scandium copper gallium oxide (ScCu2GaO4) [P-3m1, trigonal]
functional: DFT (PBEsol)
average electron effective mass: 0.47 mₑ

Mg3CdO4 [Pm-3m], -1% biaxial strain in the (111) plane
functional: DFT (PBE)
average electron effective mass: 0.26 mₑ

chalcopyrite CuAlS2
functional: DFT (PBEsol)
average electron effective mass: 0.21 mₑ
lab value: electron mass 0.12 m_e (single crystal, exciton reflectivity analysis)

W4SSe6Te [Cm], -2.25% biaxial strain in the (100) plane
functional: r2SCAN+D3(BJ)
remark: doubtful
average electron effective mass: 0.45 mₑ